bare C54-TiSi2(001), surface Ti atom (bonded to 8 Si, and to Cl and Ta of the adsorbate; level with the adsorbate-free surface's top heavy atom; one of 2 alike) beside reacted TaCl5 (split into Cl4Ta (on Si and Ti) and Cl (on Ti)), coverage 0.64 per nm² by r2SCAN on r2SCAN+rVV10 geometries (remark: the thin slab distorts; the surface is metastable, as it has a lower form; other products may be lower) -> Bader charge of Ti (ground state) 1.33 e, Bader charge of Ti (with the core hole, counting its charge) 0.93 e
bare TiN(100), surface Ti atom (bonded to 5 N, and to F of the adsorbate; level with the adsorbate-free surface's top heavy atom; Ti-N 2.08 to 2.18 Å, Ti-adsorbate F 2.07 Å; one of 2 alike) beside intact adsorbed WF6, coverage 0.86 per nm² by r2SCAN on r2SCAN+rVV10 geometries -> Bader charge of Ti (ground state) 1.84 e, Bader charge of Ti (with the core hole, counting its charge) 1.48 e
O-enriched TiN(001)/monoclinic ZrO2(010)/TiN(001) heterostructure (O excess of 5.5 nm⁻²), Ti atom (bonded to 2 O at 1.95 to 2.23 Å and 4 N at 1.97 to 2.19 Å; 3.1 Å from the defect's centre; in the electrode's outer plane) at Al on N's site (2.0 Å into the monoclinic ZrO2(010) from the electrode's outer plane) in a stack by r²SCAN (remark: one small model of the interface; includes a wider rearrangement of the stack; atoms move off their sites) -> Bader charge of Ti (ground state) 1.99 e
amorphous InGaZnO4 surface with OH at an areal density of 6.9 nm⁻², Ti atom (bonded to 4 N, and to O of the surface) of intact adsorbed Ti(NMe2)4, surface coverage 0.86 nm⁻² by r2SCAN on r2SCAN+rVV10 geometries (remark: one small patch, and a learned potential made the glass; the surface is metastable, as it has a lower form) -> Bader charge of Ti (ground state) 2.09 e, Bader charge of Ti (with the core hole, counting its charge) 1.80 e, adsorbate's gain of Bader electrons with the core hole (which overstates the charge transfer) 0.20
Ge (space group Fd-3m, no. 227), Ti_Ge at the ISF on the (111) plane, in the q = 0 charge state by r2SCAN (VASP) -> Bader charge of Ti (on the site nearest the fault plane) 1.3 e, shortest Ti-Ge distance (on the site nearest the fault plane) 2.518 Å, displacement of Ti off its site (on the site nearest the fault plane) 0.01 Å, Bader charge of Ti (far from the fault) 1.3 e, shortest Ti-Ge distance (far from the fault) 2.522 Å, displacement of Ti off its site (far from the fault) 0.00 Å
Ti adatom on freestanding N-doped divacancy graphene with 4 N atoms substituted at the vacancy edge, at the relaxed adatom position by r2SCAN+rVV10 -> Bader charge of Ti 1.69 e, shortest Ti-N distance 1.97 Å
O-enriched TiN(001)/monoclinic HfO2(010)/TiN(001) heterostructure (O excess of 3.7 nm⁻²), Ti atom (bonded to 4 N at 1.96 to 2.12 Å and 1 O at 2.09 Å; 3.2 Å from the defect's centre; in the electrode's outer plane) at Al on N's site (2.4 Å into the monoclinic HfO2(010) from the electrode's outer plane) in a stack by r²SCAN (remark: one small model of the interface; includes a wider rearrangement of the stack; atoms move off their sites) -> Bader charge of Ti (ground state) 1.77 e
anatase (TiO2), vacancy–vacancy defect pair (V_O–V_Ti), in the q = -2 charge state by r²SCAN (remark: HSE06 may give another structure) -> Bader charge of Ti (one atom 3.1 Å from the defect's centre) 2.25 e, Bader charge of Ti (mean over 2 atoms 3.2 Å from the defect's centre) 2.30 e, Bader charge of Ti (one atom 3.3 Å from the defect's centre) 2.31 e, Bader charge of O (one atom 3.3 Å from the defect's centre) -1.19 e, Bader charge of O (mean over 3 atoms 3.4 Å from the defect's centre) -1.18 e, Bader charge of O (one atom 3.6 Å from the defect's centre) -1.19 e
clean (110) surface of RuAl, Ti atom (bonded to 4 O, and to Ru of the surface) of intact adsorbed Ti(OMe)4, surface coverage 1.00 nm⁻² by r2SCAN on r2SCAN+rVV10 geometries -> Bader charge of Ti (ground state) 1.92 e, Bader charge of Ti (with the core hole, counting its charge) 1.58 e, adsorbate's gain of Bader electrons with the core hole (which overstates the charge transfer) 1.12